Calculated properties

hybrid DFT (HSE06) run on F-43m BAs(110) on F-43m BeS(110) finished: valence offset (film less substrate) = 2.48 eV